Q: What does DFT (r2SCAN) give for D88 Zr5Si3?
A: The Tc with μ* = 0.10 is 0.00 K and the Tc with μ* = 0.16 is 0.00 K.